Computed values

Formula	Space group	System	Functional	Remark	Result	observed
TiAgCuAl intermetallic	No. 99	neutral V_Al, supercell size: 32 atoms	PBEsol	-	DOS within ~0.4 eV of EF 0.776 states/eV per atom	-
calcium orthostannate (Ca2SnO4)	No. 55	Au_Sn, 1 of 4 replaced	r2SCANh	doubtful	calculated widest gap in the density of states around EF 1.434 eV	undoped Ca2SnO4 (Pbam): band gap 5.05 eV
Tl2PdCl3Br	Amm2	Pb substituting for Tl, 1 in 8	PET-OMAD-S (machine-learned potential)	-	substitution energy E_sub -0.20 eV	-
strontium beryllium nitride SrBe2N2	No. 140	-	HSE12	-	calculated smallest direct gap 3.563 eV	-
Ru3PtNi2 intermetallic	No. 51	(100) surface plane, 5.6 Å thick film	HSEsol	doubtful: it includes the strain energy of another functional's geometry	γ_surf 2.95 J/m^2	-
Pt3Sb2	Ibam	(110) surface, 11.1 Å film	HSE06	-	calculated band-gap energy 0.00 eV	-
Sc2HfRu3 intermetallic	No. 164	neutral V_Ru (next to 3 Hf and 5 Sc), relative to the pure elements, supercell of 36 atoms	PET-MAD-S 1.6 (machine-learned potential)	-	defect formation enthalpy ΔHf 1.46 eV	-
Nb2W3Mo2 intermetallic	No. 166	neutral Mo_Nb, supercell size: 28 atoms	r²SCAN	-	DOS within ~0.4 eV of EF 0.431 states/eV per atom	-
TaNb2Mo5 intermetallic	No. 139	Hf_Nb, 1 of 8 replaced	PBEsol	-	DOS within ~0.4 eV of EF 0.603 states/eV per atom	-
platinum aluminum silicide Pt5AlSi	No. 123	Cd_Al, 1 of 4 replaced	SOGGA11	-	DOS within ~0.4 eV of EF 0.489 states/eV per atom	-
Pd5Au2Zn2	C2/m	(010) surface, 7.9 Å film	SG4	doubtful	DOS within ~0.2 eV of EF 0.465 states/eV per atom	-
Cu2P	-	(111) film, about 12 Å thick	HSE06	-	calculated band-gap energy 0.00 eV	-
Zr4Co7Ge6	Im-3m	Ca substituting for Zr, 1 in 8	PBEsol	-	substitution energy E_sub 1.31 eV	-
potassium strontium tin bromide K2SrSnBr6	No. 146	neutral V_Br (site 1 of 2), supercell size: 30 atoms	DD-PBE0	-	calculated HOMO-LUMO gap 2.690 eV; net spin magnetization integrated over the cell 1 μ_B; largest atomic spin magnetic moment 0.389 μ_B	-
magnesium cadmium selenide MgCd2Se3	No. 164	-	HSE06	-	calculated band-gap energy 1.02 eV	-
Ti10B3C3Si4	P2/m	-	HSE06	-	calculated band-gap energy 0.00 eV	-